Calculated properties

Calculations on hole carriers in dysprosium oxysulfate (C2/c) with r²SCAN + SOC yield a Seebeck coefficient at 900 K (doping 1e+18 per cm³) of 849 μV/K, a Seebeck coefficient at 900 K (doping 1e+19 per cm³) of 651 μV/K, a Seebeck coefficient at 900 K (doping 1e+20 per cm³) of 452 μV/K and a Seebeck coefficient at 900 K (doping 1e+21 per cm³) of 252 μV/K.
Calculations on CB electrons in monoclinic zirconium(IV) oxide with HSE06 + SOC yield a Seebeck coefficient at 900 K (doping 1e+18 per cm³) of -747 μV/K, a Seebeck coefficient at 900 K (doping 1e+19 per cm³) of -549 μV/K, a Seebeck coefficient at 900 K (doping 1e+20 per cm³) of -352 μV/K and a Seebeck coefficient at 900 K (doping 1e+21 per cm³) of -169 μV/K.
Calculations on hole carriers in Ba1 Bi1 I1 O2 (Cmcm) with r²SCAN + SOC yield a Seebeck coefficient at 900 K (doping 1e+18 per cm³) of 783 μV/K, a Seebeck coefficient at 900 K (doping 1e+19 per cm³) of 585 μV/K, a Seebeck coefficient at 900 K (doping 1e+20 per cm³) of 387 μV/K and a Seebeck coefficient at 900 K (doping 1e+21 per cm³) of 200 μV/K.
Calculations on CB electrons in cesium hexafluoroaurate(V) (R3̄) with HSE06 + SOC (remark: The electrons are so heavy that they may hop rather than move in bands, which the calculation assumes) yield a Seebeck coefficient at 900 K (doping 1e+18 per cm³) of -862 μV/K, a Seebeck coefficient at 900 K (doping 1e+19 per cm³) of -663 μV/K, a Seebeck coefficient at 900 K (doping 1e+20 per cm³) of -464 μV/K and a Seebeck coefficient at 900 K (doping 1e+21 per cm³) of -264 μV/K.
With r²SCAN + SOC, we obtain for hole carriers in digallium pentatelluride (I4/m) (remark: The undoped crystal's own electrons and holes change the coefficient by 10 μV/K or more up to 10¹⁸ per cm³ at 900 K, and the second set's often at heavier doping and lower temperature too. Those values hang on the gap, and on giving electrons and holes the same relaxation time. r2SCAN usually makes a gap too narrow. HSE06 gives these bands a gap of 1.44 eV) a Seebeck coefficient at 900 K (doping 1e+18 per cm³) of 626 μV/K, a Seebeck coefficient at 900 K (doping 1e+19 per cm³) of 523 μV/K, a Seebeck coefficient at 900 K (doping 1e+20 per cm³) of 326 μV/K and a Seebeck coefficient at 900 K (doping 1e+21 per cm³) of 129 μV/K.
With HSE06 + SOC, we obtain for CB electrons in Cu1 In2 P1 S2 (I4̄m2) a Seebeck coefficient at 900 K (doping 1e+18 per cm³) of -379 μV/K, a Seebeck coefficient at 900 K (doping 1e+19 per cm³) of -196 μV/K and a Seebeck coefficient at 900 K (doping 1e+20 per cm³) of -71 μV/K.
Calculations on hole carriers in chalcopyrite cadmium germanium diarsenide with HSE06 + SOC yield a Seebeck coefficient at 900 K (doping 1e+18 per cm³) of 268 μV/K, a Seebeck coefficient at 900 K (doping 1e+19 per cm³) of 385 μV/K, a Seebeck coefficient at 900 K (doping 1e+20 per cm³) of 220 μV/K and a Seebeck coefficient at 900 K (doping 1e+21 per cm³) of 100 μV/K.
Calculations on CB electrons in magnesium tin nitride (I4̄2d) with HSE06 + SOC yield a Seebeck coefficient at 900 K (doping 1e+18 per cm³) of -427 μV/K, a Seebeck coefficient at 900 K (doping 1e+19 per cm³) of -236 μV/K and a Seebeck coefficient at 900 K (doping 1e+20 per cm³) of -86 μV/K.
With r²SCAN + SOC, we obtain for hole carriers in Cu1 Hg1 In1 Te3 (Cm) (remark: The undoped crystal's own electrons and holes change the coefficient by 10 μV/K or more up to 10¹⁹ per cm³ at 300 K, up to 10¹⁹ at 600 K and up to 10²⁰ at 900 K, and the second set's often at heavier doping and lower temperature too. Those values, of which some even have their sign reversed, hang on the gap, and on giving electrons and holes the same relaxation time. r2SCAN usually makes a gap too narrow. HSE06 gives these bands a gap of 0.34 eV) a Seebeck coefficient at 900 K (doping 1e+18 per cm³) of -67 μV/K, a Seebeck coefficient at 900 K (doping 1e+19 per cm³) of 8 μV/K, a Seebeck coefficient at 900 K (doping 1e+20 per cm³) of 197 μV/K and a Seebeck coefficient at 900 K (doping 1e+21 per cm³) of 91 μV/K.
Calculations on hole carriers in Cu1 S3 Sn1 Y1 (P2₁/m) with r²SCAN + SOC yield a Seebeck coefficient at 900 K (doping 1e+18 per cm³) of 725 μV/K, a Seebeck coefficient at 900 K (doping 1e+19 per cm³) of 528 μV/K, a Seebeck coefficient at 900 K (doping 1e+20 per cm³) of 335 μV/K and a Seebeck coefficient at 900 K (doping 1e+21 per cm³) of 164 μV/K.
With r²SCAN + SOC, we obtain for electrons in Cu2HgSnTe2S2 (C2) (remark: The undoped crystal's own electrons and holes change the coefficient by 10 μV/K or more up to 10¹⁸ per cm³ at 300 K, up to 10¹⁹ at 600 K and up to 10²⁰ at 900 K, and the second set's often at heavier doping and lower temperature too. Those values hang on the gap, and on giving electrons and holes the same relaxation time. r2SCAN usually makes a gap too narrow. HSE06 gives these bands a gap of 0.51 eV) a Seebeck coefficient at 900 K (doping 1e+18 per cm³) of -91 μV/K, a Seebeck coefficient at 900 K (doping 1e+19 per cm³) of -111 μV/K and a Seebeck coefficient at 900 K (doping 1e+20 per cm³) of -136 μV/K.
With r²SCAN + SOC, we obtain for holes in OsPS (P21/c) (remark: The undoped crystal's own electrons and holes change the coefficient by 10 μV/K or more up to 10¹⁹ per cm³ at 900 K, and the second set's often at heavier doping and lower temperature too. Those values hang on the gap, and on giving electrons and holes the same relaxation time. r2SCAN usually makes a gap too narrow. HSE06 gives these bands a gap of 1.56 eV) a Seebeck coefficient at 900 K (doping 1e+18 per cm³) of 304 μV/K, a Seebeck coefficient at 900 K (doping 1e+19 per cm³) of 583 μV/K, a Seebeck coefficient at 900 K (doping 1e+20 per cm³) of 403 μV/K and a Seebeck coefficient at 900 K (doping 1e+21 per cm³) of 206 μV/K.